{"formula": "ScInAl₂N₄", "sg": "P3m1", "case": "at 1.5 GPa", "xc": "r2SCAN", "remark": "without LO-TO splitting", "top optical phonon [cm-1]": 784}
{"formula": "TiWO₅", "sg": "Amm2", "case": "+2.4% biaxial strain in the (001) plane, other dimensions held", "xc": "PET-OMAD-S (machine-learned potential)", "energy relative to the unstrained cell [meV/atom]": 25.07, "mean in-plane stress, positive in tension [GPa]": 12.15}
{"formula": "Tl₂Te₅", "sg": "I4/m", "xc": "revPBE", "theoretical smallest direct gap [eV]": 0.306}
{"formula": "In₂B₄N₃P₃", "sg": "Amm2", "xc": "HSE06@PBE", "theoretical smallest direct gap [eV]": 1.417}
{"formula": "Co", "sg": "Fd-3m", "expt.": "Co (P63/mmc): ordered moment 1.72 μB (for Co, 0 K, neutron diffraction)", "xc": "WC", "density of states within about 0.2 eV of the Fermi level [states/eV per atom]": 1.158, "spin polarisation near the Fermi level [%]": -75.86, "largest spin moment on one atom [μB]": 1.852}
{"formula": "Ni8CO", "sg": "P4/mmm", "case": "+1% uniaxial strain along [001]", "xc": "PBEsol", "lattice constant a [Å]": 3.690, "lattice constant c [Å]": 7.456, "density [g/cm³]": 8.136, "mean distance to the nearest neighbour [Å]": 1.982, "shortest distance from C to its first shell of neighbours [Å]": 1.796, "longest distance from C to its first shell of neighbours [Å]": 1.845}
{"formula": "NaBiS₂", "sg": "P4/mmm", "xc": "PBEsol", "energy relative to the I41/amd order [meV/atom]": 72.72}
{"formula": "nitratine (NaNO3)", "sg": "R-3c", "xc": "PBEsol", "remark": "doubtful", "hole mass (harmonic mean over directions) [m_e]": 6.824}
{"formula": "Zn₂SiO₄ phase II", "case": "+3.6% uniaxial strain along [001]", "xc": "PBE", "mean electron mass [m_e]": 0.32}
{"formula": "Pb₂GeS₃", "sg": "P-3m1", "xc": "PBE", "volume [Å³/atom]": 25}
{"formula": "ReRu₄Ir₃", "sg": "P3m1", "case": "-3% biaxial strain in the (11-20) plane", "xc": "PBEsol", "lattice constant a [Å]": 2.669, "lattice constant c [Å]": 16.76, "density [g/cm³]": 18.27, "mean distance to the nearest neighbour [Å]": 2.580, "shortest distance from Ru to its first shell of neighbours [Å]": 2.533, "longest distance from Ru to its first shell of neighbours [Å]": 2.779}
{"formula": "WO₃", "sg": "Im-3", "expt.": "WO3 (P21/c): density 7.16 g/cm³", "xc": "PBE", "lattice constant a [Å]": 7.645, "density [g/cm³]": 6.893, "mean distance to the nearest neighbour [Å]": 1.911, "shortest distance from W to another atom [Å]": 1.911}